First-principles data

With derived from G0W0 from HSE06, we obtain for 19H-CSi [P3m1] an E_g(G0W0) − E_g(HSE06) of 0.56 eV.